rutile (TiO2), (V_O + Al_Ti) complex, charge +2, spin 1/2, about C1 symmetry, nucleus: O with 2 Ti at 1.89 to 2.07 Å and 1 Al at 1.90 Å, 2.57 Å from the atom with the most spin by r²SCAN on HSE06 geometries (remark: in a test radical the isotropic part was over 25% off the all-electron value) => isotropic hyperfine parameter a for ¹⁷O -10.1 MHz, ¹⁷O axial hyperfine parameter b with A∥ = a + 2b -8.58 MHz
zincite (ZnO), point defect O_i, charge +1, spin 1/2, about C1 symmetry, nucleus: O with 4 Zn at 1.92 to 1.99 Å, 2.82 Å from the atom with the most spin, mean of 2 alike by r²SCAN on HSE06 geometries (remark: in a test radical the isotropic part was over 25% off the all-electron value) => isotropic hyperfine parameter a for ¹⁷O -8.35 MHz, ¹⁷O axial hyperfine parameter b with A∥ = a + 2b -5.78 MHz
HfZrO4 [Pc], Ti on Hf's site, polar orthorhombic phase, Hf and Zr in alternate (001) planes, charge +2, spin 1, about C1 symmetry, nucleus: O with 2 Zr at 2.19 to 2.31 Å, 1 Ti at 2.21 Å and 1 O at 2.49 Å, with the most spin by DD-PBE0 on HSE06 geometries (remark: a lower, rearranged state exists) => isotropic hyperfine parameter a for ¹⁷O -21.9 MHz, ¹⁷O axial hyperfine parameter b with A∥ = a + 2b -61.8 MHz, oxygen-17 quadrupole coupling constant (QCC) -13.7 MHz, integrated spin magnetization in the atom's Voronoi volume 0.831 electrons
α-quartz SiO2 [P3221], interstitial Li, charge 0, spin 1/2, about C1 symmetry, nucleus: O with 2 Si at 1.60 to 1.65 Å, 1.65 Å from the atom with the most spin by DD-PBE0 on HSE06 geometries (remark: this charge is never the stable one; its structure isn't quite that of the measured centre) => isotropic hyperfine parameter a for ¹⁷O -67.5 MHz, ¹⁷O axial hyperfine parameter b with A∥ = a + 2b -3.40 MHz, oxygen-17 quadrupole coupling constant (QCC) -5.94 MHz, integrated spin magnetization in the atom's Voronoi volume 0.032 electrons
monoclinic ZrO2 [P21/c], vacancy of O next to a vacancy of Zr, charge -3, spin 1/2, on the O site with 3 Zr at a mean 2.09 Å, about C1 symmetry, nucleus: O with 2 Zr at 1.94 to 1.95 Å, 3.66 Å from the atom with the most spin by HSE06 => isotropic hyperfine parameter a for ¹⁷O -4.98 MHz, ¹⁷O axial hyperfine parameter b with A∥ = a + 2b -1.05 MHz, oxygen-17 quadrupole coupling constant (QCC) 1.43 MHz, asymmetry parameter η 0.87, integrated spin magnetization in the atom's Voronoi volume 0.022 electrons, s-projected spin magnetization within the atom's PAW sphere 0.001 electrons
zircon-type HfSiO4, (V_O + V_O) complex, charge -1, spin 1/2, about C1 symmetry, nucleus: O with 1 Si at 1.62 Å and 2 Hf at 2.23 to 2.27 Å, 2.27 Å from the atom with the most spin by PBEsol on HSE06 geometries (remark: this charge is never the stable one) => isotropic hyperfine parameter a for ¹⁷O -21.2 MHz, ¹⁷O axial hyperfine parameter b with A∥ = a + 2b -1.65 MHz, oxygen-17 quadrupole coupling constant (QCC) 2.76 MHz, integrated spin magnetization in the atom's Voronoi volume 0.025 electrons
bixbyite In2O3 [Ia-3], point defect Sc_In, charge +1, spin 1/2, on the In site with 6 O at a mean 2.19 Å, about C1 symmetry, nucleus: O with 3 In at 2.10 to 2.28 Å and 1 Sc at 2.17 Å, 2.67 Å from the atom with the most spin by PBEsol on HSE06 geometries => isotropic hyperfine parameter a for ¹⁷O -4.20 MHz, ¹⁷O axial hyperfine parameter b with A∥ = a + 2b -19.0 MHz, oxygen-17 quadrupole coupling constant (QCC) -3.47 MHz, integrated spin magnetization in the atom's Voronoi volume 0.120 electrons
tetragonal SrTiO3 [I4/mcm], point defect Cu_Ti, charge -1, spin 1, about C1 symmetry, nucleus: O with 2 Ti at 1.97 Å and 2 Sr at 2.67 to 2.73 Å, 5.84 Å from the atom with the most spin by DD-PBE0 on HSE06 geometries (remark: some of the distortion may be the host's own) => isotropic hyperfine parameter a for ¹⁷O -2.28 MHz, ¹⁷O axial hyperfine parameter b with A∥ = a + 2b -0.80 MHz, oxygen-17 quadrupole coupling constant (QCC) -1.27 MHz, integrated spin magnetization in the atom's Voronoi volume 0.009 electrons
sapphire (Al2O3), point defect N_i, charge +1, spin 1, about C1 symmetry, nucleus: O with 4 Al at 1.87 to 1.99 Å, 2.47 Å from the atom with the most spin by PBEsol on HSE06 geometries (remark: a lower, rearranged state exists; the ground state is unsure) => isotropic hyperfine parameter a for ¹⁷O -7.83 MHz, ¹⁷O axial hyperfine parameter b with A∥ = a + 2b -4.97 MHz, oxygen-17 quadrupole coupling constant (QCC) 2.04 MHz, integrated spin magnetization in the atom's Voronoi volume 0.057 electrons
monoclinic HfO2, (V_Hf + Si_Hf) complex, charge -3, spin 1/2, about C1 symmetry, nucleus: O with 2 Hf at 2.11 to 2.21 Å, with the most spin by PBEsol on HSE06 geometries => isotropic hyperfine parameter a for ¹⁷O -24.1 MHz, ¹⁷O axial hyperfine parameter b with A∥ = a + 2b -104 MHz, oxygen-17 quadrupole coupling constant (QCC) -11.8 MHz, integrated spin magnetization in the atom's Voronoi volume 0.719 electrons
sinoite (Si2N2O), point defect B_Si, charge 0, spin 1/2, about C1 symmetry, nucleus: O with 1 B at 1.45 Å and 1 Si at 1.62 Å, 2.45 Å from the atom with the most spin by HSE06 => isotropic hyperfine parameter a for ¹⁷O -18.1 MHz, ¹⁷O axial hyperfine parameter b with A∥ = a + 2b -7.51 MHz, oxygen-17 quadrupole coupling constant (QCC) -6.48 MHz, asymmetry parameter η 0.30, integrated spin magnetization in the atom's Voronoi volume 0.042 electrons, s-projected spin magnetization within the atom's PAW sphere 0.003 electrons
rutile GeO2 [P42/mnm], vacancy of Ge, charge -1, spin 1/2, about Cs symmetry, nucleus: O with 1 O at 1.33 Å, part of the defect and with the most spin by HSE06 (remark: the state is in doubt) => isotropic hyperfine parameter a for ¹⁷O -56.4 MHz, ¹⁷O axial hyperfine parameter b with A∥ = a + 2b -133 MHz, oxygen-17 quadrupole coupling constant (QCC) 20.1 MHz, asymmetry parameter η 0.62, integrated spin magnetization in the atom's Voronoi volume 0.750 electrons, s-projected spin magnetization within the atom's PAW sphere 0.012 electrons